DFT results

r2SCAN+rVV10 gives tetragonal SrZnSe2(111) in No. 115 an E_vac − E_VBM of 4.20 eV.

r2SCAN+rVV10 predicts that rhombohedral NaBiS2(10-14) in No. 166 has an E_vac − E_VBM of 5.02 eV.